Relaxed structures from a DFT study of B on P's site in GaAl3P4 (P-43m)

They can include metastable forms and reference structures, such as a clean host or a free molecule. Learned potentials proposed many of the starting structures, and made any amorphous part.

A periodic cell (Al36BGa12P47, charge +2, atomic moments summing to 0.9 μB), relaxed in r2SCAN:
96
Lattice="5.4726 10.9453 5.4726 5.4726 5.4726 -10.9453 -5.4726 10.9453 -5.4726" pbc="T T T"
B 1.864 18.636 -14.198
Al 2.736 10.955 -13.654
Al 0.033 13.692 -13.655
Al 2.747 16.619 -13.635
P 1.679 20.044 -12.793
P 4.083 12.345 -12.297
P 1.37 15.141 -12.34
P 4.096 23.25 -12.305
Ga -0.004 10.978 -10.933
Ga 5.466 10.978 -10.942
Al 2.724 13.734 -10.947
Ga -0.006 16.423 -10.914
Al 2.84 19.063 -10.939
P 4.025 9.623 -9.61
P 1.334 12.371 -9.56
P -1.388 15.069 -9.55
P 4.138 15.05 -9.578
P 1.39 17.797 -9.581
P 4.09 20.537 -9.584
P 6.838 23.263 -9.55
Al -0.016 8.235 -8.184
Al 5.2 8.21 -8.205
Al -2.733 10.995 -8.186
Al 2.671 10.969 -8.203
Al -0.048 13.702 -8.156
Al 5.516 13.701 -8.211
Al 2.772 16.424 -8.221
Al 0.049 19.153 -8.187
Al 5.461 19.163 -8.209
Al 2.756 21.883 -8.18
P 4.093 12.339 -6.876
P 1.411 15.049 -6.868
P 4.019 6.802 -6.799
P 1.343 9.602 -6.813
P 6.847 15.076 -6.826
P 4.099 17.809 -6.835
P 9.559 17.84 -6.839
P 1.384 20.538 -6.819
P 6.813 20.54 -6.841
P 4.101 23.295 -6.836
P -1.439 12.356 -6.74
Ga 10.658 16.16 -5.722
Al 2.735 2.753 -5.453
Al 8.19 13.674 -5.498
Ga 5.456 16.435 -5.467
Ga 0.112 16.468 -5.516
Al 8.141 19.168 -5.465
Ga -0.009 5.489 -5.439
Al -2.738 8.222 -5.409
Al 2.672 8.211 -5.447
Ga -0.023 10.973 -5.443
Al 2.734 13.709 -5.449
Al 2.765 19.19 -5.448
Ga 5.236 11.154 -5.265
Al -2.719 13.735 -5.265
P 4.1 9.536 -4.085
P -1.435 9.672 -4.064
P 1.395 12.314 -4.097
P 6.864 12.313 -4.091
P 9.542 15.034 -4.057
P -1.188 15.115 -4.124
P 4.113 15.06 -4.088
P 1.423 17.816 -4.08
P 6.809 17.805 -4.089
P 4.109 20.568 -4.073
P 1.336 6.854 -4.048
Al -2.635 16.421 -2.832
Al 0.044 2.763 -2.716
Al 2.725 5.471 -2.687
Al -0.045 8.261 -2.715
Al 2.74 10.957 -2.712
Al 0.095 13.713 -2.704
Al 5.46 13.693 -2.712
Al 2.769 16.442 -2.703
Al 8.135 16.419 -2.727
Al -0.007 19.133 -2.749
P 4.136 6.844 -1.372
P 1.413 9.547 -1.365
P 4.112 12.318 -1.354
P 1.387 20.516 -1.364
P 1.38 4.081 -1.272
P -1.199 12.294 -1.315
P 6.819 15.049 -1.343
P 1.424 15.081 -1.326
P 4.106 17.828 -1.327
Al 2.775 8.192 0.01
Ga 0.105 10.903 0.037
Ga 5.484 10.956 0.017
Al 2.772 13.694 0.033
Ga 0.012 16.422 0.012
P 1.387 6.837 1.378
P 4.114 9.586 1.382
P 1.396 12.341 1.395
P 6.845 12.33 1.385
P 4.118 15.063 1.414
Al 2.733 10.95 2.729

A periodic cell (Al36BGa12P47, charge -1, atomic moments summing to 0.5 μB), relaxed in r2SCAN with forces of up to 0.16 eV/Å left:
96
Lattice="5.4726 10.9453 5.4726 5.4726 5.4726 -10.9453 -5.4726 10.9453 -5.4726" pbc="T T T"
B 1.286 17.782 -15.021
Al 2.733 10.95 -13.68
Al -0.005 13.721 -13.693
Al 2.724 21.865 -13.668
P 1.385 15.125 -12.386
P 4.102 12.315 -12.312
P 4.093 23.258 -12.319
Al 2.755 8.209 -10.951
Al 2.718 13.717 -10.987
Ga -0.005 16.421 -10.97
Ga 5.458 16.426 -10.957
Al 2.726 19.161 -10.966
Ga 5.465 10.913 -10.94
Ga 5.474 21.904 -10.939
P 4.106 9.562 -9.563
P 1.358 12.331 -9.585
P 6.839 12.303 -9.575
P -1.369 15.044 -9.575
P 4.095 15.046 -9.586
P 1.367 17.787 -9.577
P 6.84 17.786 -9.575
P 4.099 20.52 -9.582
P 6.845 23.276 -9.571
Al 5.579 8.095 -8.332
Al 2.758 5.463 -8.21
Al 2.74 10.934 -8.225
Al -0.026 13.667 -8.192
Al 5.468 13.674 -8.216
Al 2.724 16.407 -8.212
Al 8.216 16.421 -8.197
Al -0.005 19.144 -8.206
Al 5.47 19.155 -8.211
Al 2.738 21.892 -8.213
P 4.116 6.855 -6.864
P 6.813 9.557 -6.857
P 4.101 23.276 -6.851
P 1.376 9.567 -6.844
P -1.393 12.298 -6.813
P 4.093 12.315 -6.848
P 1.353 15.042 -6.836
P 6.838 15.042 -6.848
P 4.095 17.781 -6.849
P 9.576 17.77 -6.833
P 1.369 20.519 -6.841
P 6.839 20.52 -6.843
Ga -0.001 5.471 -5.469
Al -2.744 8.237 -5.482
Al 2.752 8.191 -5.48
Ga 0 10.924 -5.476
Ga 5.478 10.935 -5.487
Al 2.732 13.676 -5.471
Al 8.229 13.701 -5.466
Ga -0.028 16.392 -5.453
Ga 5.476 16.415 -5.474
Al 2.731 19.143 -5.469
Ga 5.465 21.894 -5.48
Ga -5.333 11.122 -5.343
Al -2.81 13.479 -5.287
P 1.379 6.821 -4.085
P -1.378 9.59 -4.098
P 4.104 9.573 -4.101
P 1.369 12.312 -4.097
P 6.845 12.321 -4.107
P -1.397 15.006 -4.087
P 4.101 15.047 -4.102
P 9.6 15.084 -4.131
P 1.359 17.779 -4.092
P 6.85 17.782 -4.106
P 4.102 20.517 -4.106
Al -2.792 11.13 -2.916
Al -0.004 2.724 -2.702
Al 2.722 5.418 -2.696
Al -0.012 8.21 -2.743
Al 2.733 10.935 -2.734
Al 0.005 13.687 -2.716
Al 5.476 13.68 -2.734
Al 2.741 16.419 -2.727
Al 5.48 19.148 -2.741
Al 0.005 19.166 -2.713
Al 2.728 21.862 -2.715
P 4.091 6.827 -1.366
P 1.361 9.569 -1.366
P -1.383 12.318 -1.388
P 4.098 12.315 -1.37
P 6.844 15.049 -1.368
P 1.379 15.055 -1.355
P 4.103 17.797 -1.366
P 1.389 4.017 -1.286
P 1.34 20.542 -1.347
Al 2.73 8.201 0.007
Ga 5.469 10.942 0.007
Al 2.742 13.683 0.015
Al 8.202 13.675 0.009
P 4.099 9.57 1.373
P 6.841 12.306 1.383
P 4.111 15.047 1.384

A periodic cell (Al36BGa12P47, charge +1, atomic moments summing to 1.5 μB), relaxed in r2SCAN with forces of up to 0.10 eV/Å left:
96
Lattice="5.4726 10.9453 5.4726 5.4726 5.4726 -10.9453 -5.4726 10.9453 -5.4726" pbc="T T T"
Ga 0.073 16.475 -16.343
Al 2.67 16.487 -13.746
P 1.357 15.077 -12.342
P 4.076 17.79 -12.34
Al 2.737 13.695 -10.96
Ga 5.464 16.41 -10.951
Al 2.743 8.204 -10.94
Ga 0.002 10.943 -10.943
Ga 5.47 10.944 -10.946
Ga -0.006 16.419 -10.945
Al 2.735 19.152 -10.946
Ga 5.474 21.883 -10.942
P 4.135 9.548 -9.571
P 1.37 12.316 -9.574
P 6.842 12.312 -9.574
P -1.375 15.045 -9.574
P 4.095 15.05 -9.58
P 1.367 17.784 -9.578
P 6.842 17.78 -9.574
P 4.104 20.515 -9.575
Al 5.546 8.139 -8.266
Al 2.743 10.936 -8.206
Al -0.008 13.688 -8.199
Al 5.475 13.685 -8.215
Al 2.729 16.416 -8.206
Al 0.002 19.148 -8.208
Al 5.476 19.148 -8.207
Al 2.737 21.883 -8.21
Al 5.47 24.62 -8.212
P 4.124 6.839 -6.863
P 6.845 9.554 -6.862
P 4.105 12.315 -6.851
P 1.369 9.573 -6.845
P -1.394 12.314 -6.82
P 1.365 15.044 -6.834
P 6.842 15.052 -6.839
P 4.098 17.785 -6.843
P 1.366 20.518 -6.842
P 6.845 20.515 -6.836
P 4.103 23.256 -6.844
Ga 0.002 5.471 -5.471
Al 2.745 8.215 -5.48
Ga -0.002 10.948 -5.478
Ga 5.466 10.942 -5.484
Al 2.735 13.676 -5.468
Al 8.216 13.688 -5.483
Ga -0.012 16.414 -5.478
Ga 5.469 16.42 -5.468
Al 2.731 19.149 -5.473
Al 2.735 24.621 -5.475
Al -2.798 13.613 -5.4
P 1.37 6.843 -4.101
P -1.398 9.605 -4.113
P 4.11 9.572 -4.107
B -4.139 12.316 -4.139
P 1.366 12.31 -4.103
P 6.851 12.312 -4.111
P -1.391 15.027 -4.1
P 4.102 15.045 -4.105
P 9.597 15.067 -4.099
P 1.36 17.785 -4.093
P 6.845 17.787 -4.1
P 4.101 20.517 -4.105
Al 0.003 2.732 -2.729
Al 2.738 5.464 -2.727
Al -0.016 8.223 -2.734
Al 2.738 10.943 -2.741
Al -0.003 13.68 -2.736
Al 5.471 13.676 -2.74
Al -2.738 16.413 -2.737
Al 2.733 16.411 -2.733
Al 8.205 16.413 -2.735
Al 5.469 19.15 -2.737
Al -0.011 19.161 -2.727
Al 2.737 21.886 -2.739
P -1.374 6.84 -1.372
P 4.093 6.842 -1.365
P 1.364 9.578 -1.375
P 4.102 12.312 -1.373
P 1.368 15.042 -1.366
P 6.841 15.044 -1.371
P -1.368 17.786 -1.367
P 4.101 17.785 -1.369
P 1.371 4.077 -1.337
P 1.374 20.54 -1.346
Al 2.729 8.212 0.004
Ga 5.476 10.947 -0.002
Al 2.737 13.674 0.005
Al 2.733 19.148 0
P 4.106 9.579 1.371
P 6.843 12.315 1.374
P 4.11 15.043 1.371
P 1.372 17.782 1.373
Al 2.743 10.938 2.745
Al 2.736 16.406 2.736
P 4.131 12.31 4.132

A periodic cell (Al18BGa6P23, charge +3, net moment 1 μB), relaxed in HSE06:
48
Lattice="-5.4726 -5.4726 5.4726 -5.4726 5.4726 5.4726 -5.4726 0 -10.9453" pbc="T T T"
P -6.937 1.331 -6.83
P -9.578 -1.507 -6.665
Ga -5.364 0.109 -5.568
Al -8.321 2.695 -5.462
Al -8.108 -2.755 -5.191
P -6.647 -1.24 -4.193
P -9.637 1.34 -4.075
B -8.438 -3.394 -2.969
Al -8.109 0.02 -2.873
Al -5.375 -2.631 -2.794
Al -2.772 0.023 -2.775
Al -10.97 2.72 -2.717
Al -5.486 2.71 -2.737
Al -11.339 -2.502 -2.536
P -9.2 -1.895 -1.929
P -6.852 -3.994 -1.519
P -4.064 -1.344 -1.358
P -6.86 1.344 -1.391
P -12.42 1.39 -1.366
P -9.587 4.122 -1.433
Al -8.21 2.748 -0.077
Al -8.125 -2.742 0.037
Ga -5.482 -0.006 -0.017
Ga -11.224 0.261 0.241
P -9.553 -4.039 1.335
P -12.355 -1.425 1.333
P -9.53 1.373 1.337
P -6.902 4.108 1.334
P -1.465 -1.421 1.448
P -6.825 -1.347 1.387
P -4.15 1.319 1.41
Al -13.72 -0.052 2.667
Al -8.214 -0.022 2.743
Al -5.541 2.711 2.694
Al -5.481 -2.729 2.774
Al -2.857 -0.074 2.815
P -6.908 -4.064 4.105
P -9.596 -1.399 4.073
P -6.873 1.362 4.098
P -4.152 4.087 4.09
Ga -5.861 5.159 5.209
Ga -10.966 -0.088 5.425
Al -8.308 -2.772 5.515
Ga -5.494 0 5.455
Al -8.257 2.69 5.468
P -6.959 -1.307 6.795
P -9.695 1.378 6.797
Al -8.341 0.04 8.184

A periodic cell (Al18BGa6P23, charge +2, net moment 2 μB), relaxed in HSE06 with forces of up to 0.17 eV/Å left:
48
Lattice="-5.4726 -5.4726 5.4726 -5.4726 5.4726 5.4726 -5.4726 0 -10.9453" pbc="T T T"
P -6.906 -1.412 -9.509
P -9.612 -1.442 -6.76
P -6.938 1.325 -6.8
Ga -5.401 0.034 -5.538
Al -8.287 2.72 -5.434
Al -8.237 -2.7 -5.277
P -6.7 -1.328 -4.156
P -9.63 1.339 -4.079
B -9.105 -3.257 -3.258
Al -8.128 -0.005 -2.855
Al -2.779 0.008 -2.786
Al -11.24 -2.741 -2.737
Al -10.937 2.742 -2.703
Al -5.499 2.744 -2.747
P -9.273 -1.848 -1.855
P -9.543 4.182 -1.465
P -4.081 -1.367 -1.379
P -6.861 1.348 -1.404
P -12.406 1.428 -1.336
Al -8.197 2.776 -0.085
Al -8.097 -2.833 -0.015
Ga -5.485 -0.016 -0.031
Ga -11.184 0.203 0.192
P -9.582 -4.054 1.332
P -6.843 -1.376 1.347
P -9.519 1.365 1.313
P -12.405 -1.346 1.389
P -4.145 1.328 1.383
P -6.869 4.098 1.353
Al -5.48 -2.741 2.728
Al -8.205 -0.033 2.724
Al -13.679 0.206 2.738
Al -10.889 2.741 2.725
Al -5.533 2.698 2.704
Al -2.828 -0.039 2.786
P -6.893 -4.077 4.081
P -9.57 -1.407 4.076
P -12.16 1.327 4.129
P -6.874 1.354 4.103
P -4.132 4.072 4.094
Ga -5.822 5.176 5.208
Al -8.282 -2.77 5.488
Ga -10.888 -0.077 5.49
Ga -5.509 -0.009 5.468
Al -8.25 2.7 5.469
P -6.945 -1.338 6.81
P -9.6 1.356 6.856
Al -8.263 0.023 8.231

A periodic cell (Al18BGa6P23, charge +1, net moment 3 μB), relaxed in HSE06 with forces of up to 0.11 eV/Å left:
48
Lattice="-5.4726 -5.4726 5.4726 -5.4726 5.4726 5.4726 -5.4726 0 -10.9453" pbc="T T T"
P -6.825 -1.348 -9.553
Al -8.218 -0.011 -8.19
P -6.82 1.352 -6.861
P -9.598 -1.399 -6.818
Ga -10.921 -5.445 -5.451
Al -8.231 -2.764 -5.45
Ga -5.477 -0.01 -5.463
Al -8.193 2.729 -5.479
B -9.595 -4.131 -4.128
P -12.291 -1.395 -4.122
P -6.864 -1.395 -4.092
P -9.571 1.376 -4.106
P -4.108 1.369 -4.091
Al -10.919 -2.764 -2.763
Al -8.203 0.014 -2.741
Al -2.725 -0.001 -2.728
Al -10.949 2.729 -2.732
P -6.857 -4.089 -1.396
P -9.545 -1.399 -1.398
P -4.095 -1.367 -1.373
P -12.335 1.357 -1.355
P -6.838 1.375 -1.37
P -9.595 4.13 -1.397
P -15.019 -1.347 -1.349
Al -8.203 -2.746 0.011
Ga -10.936 -0.016 -0.026
Ga -5.467 0.002 0.002
Al -8.204 2.752 -0.021
P -12.328 -1.345 1.35
P -9.57 1.369 1.342
P -6.838 -1.369 1.368
P -4.108 1.372 1.393
P -6.843 4.109 1.363
Al -10.958 -2.725 2.737
Al -5.468 -2.747 2.718
Al -13.704 0.034 2.703
Al -8.211 0.003 2.726
Al -10.928 2.733 2.728
Al -5.482 2.756 2.749
P -6.826 -4.082 4.125
P -9.58 -1.366 4.096
P -6.843 1.372 4.096
Al -8.229 -2.736 5.476
Ga -10.949 -0.003 5.459
Ga -5.473 0.014 5.472
Al -8.19 2.751 5.463
P -9.56 1.37 6.824
Al -8.195 -0.007 8.192

A periodic cell (Al18BGa6P23, net moment 2 μB), relaxed in HSE06 with forces of up to 0.13 eV/Å left:
48
Lattice="-5.4726 -5.4726 5.4726 -5.4726 5.4726 5.4726 -5.4726 0 -10.9453" pbc="T T T"
Al -8.226 -0.047 -8.17
P -6.851 1.366 -6.86
P -9.556 -1.448 -6.761
Ga -10.943 -0.022 -5.466
Ga -5.466 -0.006 -5.508
Al -8.22 2.762 -5.488
Ga -10.949 -5.322 -5.309
Al -8.203 -2.862 -5.33
B -9.585 -4.148 -4.162
P -6.82 -1.374 -4.111
P -9.571 1.37 -4.11
Al -10.925 -2.856 -2.852
Al -8.2 -0.01 -2.754
Al -13.686 -0.013 -2.705
Al -2.744 0.007 -2.734
Al -10.934 2.761 -2.742
P -9.569 -1.439 -1.447
P -4.101 -1.364 -1.364
P -12.303 1.375 -1.369
P -6.843 1.372 -1.384
P -9.536 4.175 -1.446
P -15.094 -1.308 -1.309
Ga -10.929 -0.037 -0.059
Al -8.197 -2.739 -0.017
Ga -5.475 0.014 0.012
Al -8.205 2.766 -0.038
P -12.31 -1.352 1.346
P -9.569 1.366 1.324
P -9.578 -4.099 1.352
P -6.831 -1.381 1.373
P -1.388 -1.372 1.377
P -4.105 1.371 1.412
P -6.849 4.116 1.363
Al -13.677 0.147 2.605
Al -10.947 -2.727 2.725
Al -8.2 0.011 2.718
Al -10.921 2.741 2.726
Al -5.471 -2.75 2.767
Al -5.485 2.767 2.763
P -6.861 -4.108 4.118
P -9.576 -1.36 4.09
P -12.298 1.381 4.086
P -6.838 1.363 4.111
Al -8.23 -2.738 5.471
Ga -10.941 0.003 5.466
Al -8.21 2.734 5.474
P -6.848 -1.392 6.847
P -9.569 1.367 6.854

A periodic cell (Al18BGa6P23, charge -2), relaxed in HSE06:
48
Lattice="-5.4726 -5.4726 5.4726 -5.4726 5.4726 5.4726 -5.4726 0 -10.9453" pbc="T T T"
Al -8.184 -0.022 -8.191
P -6.816 1.392 -6.874
P -9.546 -1.396 -6.823
Ga -10.938 -0.028 -5.476
Ga -5.496 -0.022 -5.5
Al -8.192 2.74 -5.497
Ga -10.744 -5.291 -5.283
Al -8.375 -2.905 -5.305
B -9.566 -4.098 -4.098
P -12.285 -1.395 -4.082
P -6.868 -1.392 -4.128
P -9.574 1.374 -4.106
P -4.107 1.366 -4.11
P -12.286 4.126 -4.123
Al -10.771 -2.905 -2.906
Al -5.501 -2.732 -2.742
Al -13.658 -0.022 -2.724
Al -8.212 -0.02 -2.744
Al -2.719 0.022 -2.726
Al -10.966 2.74 -2.726
P -9.596 -1.392 -1.401
P -4.098 -1.373 -1.378
P -6.843 1.371 -1.374
P -9.558 4.122 -1.405
P -15.059 -1.346 -1.348
P -12.344 1.391 -1.35
Al -8.216 -2.732 -0.028
Ga -10.972 -0.024 -0.032
Ga -5.464 0.006 0.002
Al -8.226 2.754 -0.021
P -6.844 -1.373 1.367
P -12.349 -1.347 1.385
P -9.587 1.371 1.354
P -4.088 1.372 1.376
P -6.841 4.1 1.369
Al -13.852 0.164 2.566
Al -10.962 -2.721 2.712
Al -8.216 0.009 2.727
Al -5.469 -2.734 2.759
Al -5.452 2.753 2.754
P -6.811 -4.122 4.125
P -9.575 -1.375 4.099
P -12.345 1.353 4.072
P -6.843 1.37 4.099
Al -8.175 -2.733 5.468
Ga -10.959 0.018 5.454
Al -8.19 2.753 5.49
P -9.569 1.366 6.844

A periodic cell (Al18BGa6P23, charge -1, net moment 1 μB), relaxed in HSE06:
48
Lattice="-5.4726 -5.4726 5.4726 -5.4726 5.4726 5.4726 -5.4726 0 -10.9453" pbc="T T T"
P -6.824 -1.343 -9.592
Al -8.202 -0.052 -8.164
P -9.549 -1.459 -6.76
P -6.852 1.379 -6.849
Ga -10.942 -0.038 -5.458
Ga -5.495 -0.014 -5.505
Al -8.219 2.754 -5.491
Ga -10.815 -5.31 -5.343
Al -8.257 -2.947 -5.303
B -9.661 -4.098 -4.105
P -12.3 -1.403 -4.074
P -6.851 -1.402 -4.116
P -9.576 1.372 -4.104
P -4.114 1.367 -4.117
Al -10.841 -2.887 -2.841
Al -5.459 -2.722 -2.74
Al -13.673 -0.023 -2.725
Al -8.212 -0.02 -2.746
Al -2.729 0.015 -2.738
Al -10.953 2.758 -2.743
P -9.554 4.186 -1.459
P -6.843 -4.089 -1.395
P -9.586 -1.401 -1.402
P -4.087 -1.364 -1.37
P -12.311 1.373 -1.365
P -6.843 1.374 -1.387
Al -8.217 2.781 -0.055
Al -8.21 -2.729 -0.016
Ga -10.934 -0.022 -0.038
Ga -5.467 0.01 0.002
P -9.569 1.389 1.335
P -6.835 -1.372 1.372
P -12.335 -1.334 1.359
P -4.091 1.353 1.395
P -6.843 4.106 1.357
Al -13.735 0.205 2.556
Al -10.959 -2.716 2.714
Al -8.207 0.016 2.721
Al -5.464 2.746 2.746
Al -5.471 -2.744 2.761
P -6.837 -4.118 4.114
P -9.571 -1.37 4.095
P -6.832 1.36 4.107
P -4.134 4.13 4.12
Al -8.194 -2.741 5.478
Ga -10.947 0.011 5.455
Al -8.188 2.746 5.483
P -9.566 1.372 6.844

A periodic cell (Al18BGa6P23, charge +4), relaxed in HSE06:
48
Lattice="-5.4726 -5.4726 5.4726 -5.4726 5.4726 5.4726 -5.4726 0 -10.9453" pbc="T T T"
P -6.976 1.334 -6.793
P -9.615 -1.531 -6.678
Ga -5.492 0.033 -5.479
Ga -10.956 -0.032 -5.436
Al -8.285 2.673 -5.362
Al -8.122 -2.837 -5.34
P -6.818 -1.373 -4.099
P -9.674 1.353 -4.027
Al -8.186 0.027 -2.778
Al -5.455 -2.71 -2.731
Al -2.857 0.04 -2.736
Al -10.923 2.822 -2.683
Al -11.345 -2.425 -2.395
P -9.563 4.29 -1.487
P -6.833 -4.048 -1.379
P -9.493 -1.431 -1.438
P -4.133 -1.351 -1.356
P -6.886 1.417 -1.389
P -12.3 1.267 -1.325
P -14.707 -0.819 -0.808
Ga -0.434 -0.198 -0.147
Al -8.246 2.838 -0.091
Al -8.2 -2.758 0.041
Ga -10.714 -0.007 -0.033
Ga -5.543 -0.009 -0.028
B -13.499 0.308 0.313
P -12.3 -1.299 1.24
P -9.536 1.446 1.347
P -9.656 -4.048 1.357
P -6.869 -1.355 1.389
P -4.157 1.319 1.409
P -6.927 4.191 1.355
P -1.507 -1.412 1.49
Al -5.844 2.474 2.459
Al -13.576 0.151 2.637
Al -8.229 0.017 2.731
Al -10.936 -2.695 2.8
Al -5.522 -2.726 2.766
Al -2.893 -0.067 2.851
P -6.961 -4.052 4.102
P -9.595 -1.324 4.117
P -6.885 1.36 4.188
Al -8.333 -2.745 5.506
Ga -10.979 0.01 5.45
Al -8.31 2.734 5.494
P -6.948 -1.358 6.827
P -9.675 1.392 6.848
Al -8.269 0.084 8.146

A periodic cell (Al18BGa6P23, charge +2), relaxed in HSE06 with forces of up to 0.23 eV/Å left:
48
Lattice="-5.4726 -5.4726 5.4726 -5.4726 5.4726 5.4726 -5.4726 0 -10.9453" pbc="T T T"
P -6.9 -1.407 -9.515
P -9.609 -1.415 -6.781
P -6.938 1.313 -6.783
Ga -5.359 0.055 -5.521
Al -8.298 2.718 -5.418
Al -8.231 -2.652 -5.273
P -6.664 -1.288 -4.178
P -9.639 1.345 -4.074
B -8.874 -3.388 -3.342
Al -8.129 -0.011 -2.878
Al -2.767 0.012 -2.789
Al -5.42 -2.699 -2.744
Al -10.956 2.729 -2.693
Al -5.501 2.74 -2.746
Al -11.358 -2.538 -2.519
P -9.191 -1.971 -2.013
P -4.069 -1.355 -1.373
P -6.868 1.338 -1.408
P -9.565 4.112 -1.405
P -12.419 1.426 -1.34
Al -8.195 2.745 -0.058
Al -8.104 -2.836 -0.043
Ga -5.488 -0.016 -0.04
Ga -11.254 0.271 0.28
P -9.558 -4.034 1.337
P -6.856 -1.377 1.326
P -9.528 1.369 1.349
P -6.861 4.1 1.346
P -12.425 -1.361 1.414
P -4.151 1.332 1.372
Al -5.482 -2.727 2.721
Al -8.214 -0.05 2.726
Al -5.532 2.697 2.7
Al -2.832 -0.028 2.763
Al -13.788 0.134 2.773
P -6.875 -4.081 4.085
P -9.568 -1.421 4.085
P -12.186 1.321 4.079
P -6.884 1.351 4.093
P -4.12 4.064 4.082
Ga -5.813 5.159 5.193
Al -8.276 -2.786 5.49
Ga -10.892 -0.071 5.465
Ga -5.498 0.01 5.453
Al -8.249 2.7 5.47
P -6.94 -1.327 6.799
P -9.615 1.362 6.844
Al -8.278 0.042 8.223

A periodic cell (Al18BGa6P23, charge +3, net moment 1 μB), relaxed in DD-RSH-CAM with forces of up to 0.10 eV/Å left:
48
Lattice="-5.4726 -5.4726 5.4726 -5.4726 5.4726 5.4726 -5.4726 0 -10.9453" pbc="T T T"
P -6.944 1.332 -6.829
P -9.574 -1.511 -6.665
Ga -5.364 0.108 -5.569
Al -8.323 2.695 -5.46
Al -8.106 -2.762 -5.194
P -6.652 -1.244 -4.189
P -9.636 1.342 -4.073
B -8.44 -3.39 -2.965
Al -8.112 0.021 -2.871
Al -5.373 -2.634 -2.795
Al -2.769 0.026 -2.772
Al -10.969 2.719 -2.716
Al -5.486 2.711 -2.737
Al -11.345 -2.501 -2.536
P -9.203 -1.898 -1.932
P -6.86 -3.988 -1.524
P -4.06 -1.347 -1.361
P -6.862 1.346 -1.394
P -12.42 1.388 -1.372
P -9.585 4.118 -1.436
Al -8.208 2.748 -0.077
Al -8.13 -2.738 0.039
Ga -5.481 -0.007 -0.017
Ga -11.212 0.248 0.228
P -9.551 -4.038 1.34
P -12.356 -1.43 1.332
P -9.525 1.372 1.336
P -6.905 4.107 1.337
P -6.827 -1.349 1.39
P -4.149 1.321 1.414
P -1.467 -1.423 1.454
Al -13.723 -0.052 2.661
Al -8.214 -0.023 2.744
Al -5.54 2.714 2.696
Al -5.479 -2.728 2.775
Al -2.858 -0.075 2.816
P -6.907 -4.059 4.105
P -9.593 -1.401 4.072
P -6.877 1.366 4.095
P -4.147 4.087 4.089
Ga -5.852 5.168 5.22
Ga -10.971 -0.086 5.421
Al -8.308 -2.773 5.516
Ga -5.494 0.001 5.453
Al -8.256 2.691 5.471
P -6.964 -1.306 6.794
P -9.695 1.38 6.797
Al -8.342 0.042 8.183

A periodic cell (Al18BGa6P23, charge +2, net moment 2 μB), relaxed in DD-RSH-CAM:
48
Lattice="-5.4726 -5.4726 5.4726 -5.4726 5.4726 5.4726 -5.4726 0 -10.9453" pbc="T T T"
P -6.907 -1.413 -9.503
P -9.61 -1.445 -6.763
P -6.945 1.327 -6.8
Ga -5.402 0.033 -5.538
Al -8.289 2.721 -5.433
Al -8.239 -2.703 -5.28
P -6.705 -1.333 -4.152
P -9.629 1.341 -4.075
B -9.105 -3.256 -3.257
Al -8.13 -0.004 -2.853
Al -2.777 0.01 -2.783
Al -11.245 -2.742 -2.739
Al -10.938 2.742 -2.702
Al -5.499 2.746 -2.748
P -9.273 -1.853 -1.86
P -9.54 4.179 -1.468
P -4.077 -1.369 -1.382
P -6.863 1.351 -1.407
P -12.406 1.428 -1.337
Al -8.198 2.776 -0.086
Al -8.1 -2.831 -0.014
Ga -5.485 -0.016 -0.032
Ga -11.171 0.187 0.178
P -9.581 -4.053 1.336
P -9.516 1.364 1.312
P -6.846 -1.378 1.35
P -12.406 -1.348 1.389
P -4.143 1.331 1.387
P -6.873 4.095 1.357
Al -5.48 -2.741 2.728
Al -8.205 -0.032 2.724
Al -13.681 0.203 2.734
Al -10.886 2.739 2.724
Al -5.531 2.7 2.706
Al -2.828 -0.039 2.787
P -6.893 -4.072 4.081
P -9.568 -1.41 4.073
P -12.165 1.331 4.124
P -6.877 1.357 4.1
P -4.127 4.072 4.094
Ga -5.812 5.187 5.219
Al -8.282 -2.77 5.488
Ga -10.89 -0.078 5.489
Ga -5.509 -0.009 5.467
Al -8.247 2.702 5.472
P -6.95 -1.338 6.811
P -9.598 1.36 6.857
Al -8.262 0.025 8.232

A periodic cell (Al18BGa6P23, charge +1, net moment 3 μB), relaxed in DD-RSH-CAM with forces of up to 0.10 eV/Å left:
48
Lattice="-5.4726 -5.4726 5.4726 -5.4726 5.4726 5.4726 -5.4726 0 -10.9453" pbc="T T T"
P -6.827 -1.35 -9.552
Al -8.218 -0.011 -8.191
P -6.824 1.355 -6.862
Al -8.231 -2.764 -5.453
Ga -5.479 -0.011 -5.463
Al -8.194 2.73 -5.478
Ga -10.917 -5.441 -5.447
B -9.586 -4.121 -4.118
P -12.295 -1.397 -4.119
P -6.868 -1.399 -4.088
P -9.569 1.379 -4.104
P -4.106 1.371 -4.088
Al -10.922 -2.763 -2.763
Al -8.203 0.015 -2.742
Al -2.724 -0.001 -2.728
Al -10.949 2.73 -2.734
P -6.86 -4.086 -1.399
P -9.541 -1.403 -1.402
P -4.093 -1.37 -1.376
P -15.018 -1.349 -1.352
P -12.336 1.36 -1.36
P -6.84 1.377 -1.372
P -9.592 4.127 -1.398
Al -8.203 -2.747 0.011
Ga -10.936 -0.017 -0.027
Ga -5.467 0.002 0.002
Al -8.204 2.751 -0.02
P -9.568 1.37 1.344
P -6.841 -1.372 1.371
P -12.329 -1.349 1.352
P -4.106 1.375 1.396
P -6.846 4.106 1.366
Al -10.957 -2.725 2.737
Al -5.469 -2.747 2.719
Al -13.704 0.032 2.704
Al -8.211 0.003 2.726
Al -10.928 2.732 2.727
Al -5.482 2.756 2.749
P -6.829 -4.081 4.122
P -9.577 -1.369 4.093
P -4.123 -1.4 4.123
P -6.846 1.375 4.093
Al -8.229 -2.737 5.476
Ga -10.95 -0.003 5.458
Ga -5.474 0.014 5.472
Al -8.19 2.75 5.463
P -9.559 1.373 6.826
Al -8.196 -0.007 8.192
